Compound & Symmetry & Theory & E_f [eV/atom] \\
\hline
CsEr2Ag3Te5 & Cmcm & r2SCAN+rVV10 & -1.02 \\
litidionite (KNaCuSi4O10) & - & r²SCAN & -2.61 \\